Crystal	Case	Functional	Remark	Initial-state Zn 1s core-level binding energy shift relative to the Zn average in the defect-free film [eV]	Initial-state Zn 1s core-level shift (CLS) from the same atom's binding energy in the pristine structure [eV]
melt-quenched amorphous InGaZnO4 (quench rate 3 K/ps)	Zn atom (bonded to 4 O; 2.74 Å from the defect) at an O vacancy holding two H (charge +2; as one H on metal and a hydroxyl; the missing O was bonded to 3 In and 1 Zn; nearest metals In at 2.1 Å, In at 2.1 Å, In at 2.6 Å, Zn at 2.7 Å and Ga at 3.2 Å)	r2SCAN	not checked against measurements; a learned potential made the glass; without the cell's charged background, about 0.2 eV higher per unit of positive charge; with the core hole its sign may differ	0.38	0.36